Simulation summary

A Ni atom (in C3NiO3; bonded to 3 C, and to 3 Al of the surface) of the adsorbed product of the step Ni(CO)4 → Ni(CO)3* + CO* on bare (111)-oriented aluminum surface (coverage 0.91 per nm²) was studied in RPBE ΔSCF on r2SCAN+rVV10 geometries (remark: its lab check passed, but had no case like this; its calibration, in a metal, may not carry over; the product may have lower forms; less sure for a transition metal in a compound), where its core-level Ni 2p3/2 binding energy (from the Fermi level, calibrated to one measured line) equals 854.88 eV.

A surface Ni atom (bonded to H and 4 Si, and to Si of the adsorbate; 0.2 Å above the adsorbate-free surface's top heavy atom) beside intact adsorbed SiH3(NMe2) on clean NiSi(010) slab (Miller indices referred to the Pnma cell with b shortest) (coverage 0.89 per nm²) was studied in RPBE ΔSCF on r2SCAN+rVV10 geometries (remark: its lab check passed, but had no case like this; the thin slab distorts; the surface is metastable, as it has a lower form; its calibration, in a metal, may not carry over), where its core-level Ni 2p3/2 binding energy (from the Fermi level, calibrated to one measured line) equals 853.69 eV.

A surface Ni atom (bonded to 9 Ni, and to C of the adsorbate; 0.1 Å above the adsorbate-free surface's top heavy atom) beside the adsorbed product of the step ZnEt2 → ZnEt* + Et* on bare (111)-oriented nickel surface (coverage 1.20 per nm²) was studied in RPBE ΔSCF on r2SCAN+rVV10 geometries (remark: its lab check passed, but had no case like this; its calibration, in a metal, may not carry over; the product may have lower forms; about the mean of a spin-split line), where its core-level Ni 2p3/2 binding energy (from the Fermi level, calibrated to one measured line) equals 852.02 eV.

A Ni atom (in C3NiO3; bonded to 3 C, and to 3 W of the surface) of the adsorbed product of the step Ni(CO)4 → Ni(CO)3* + CO* on bare (110)-oriented tungsten surface (coverage 0.88 per nm²) was studied in PBEsol ΔSCF on r2SCAN+rVV10 geometries (remark: its lab check passed, but had no case like this; its calibration, in a metal, may not carry over; the product may have lower forms; less sure for a transition metal in a compound), where its core-level Ni 2p3/2 binding energy (from the Fermi level, calibrated to one measured line) equals 853.47 eV.